{"formula": "Mn3FeAl4", "sg": "P4/mmm", "case": "+3% biaxial strain in the (110) plane, other dimensions held", "xc": "v2-sregTM", "average DOS within approximately ±0.2 eV of the Fermi level [states/eV per atom]": 0.703, "spin polarization P close to the Fermi level [%]": -33.44, "maximum atom-resolved spin moment [Bohr magnetons]": 2.412}
{"formula": "Sc2Ru3Sn", "sg": "C2/m", "xc": "PET-OMat-S (machine-learned potential)", "volume per atom [A^3/atom]": 17}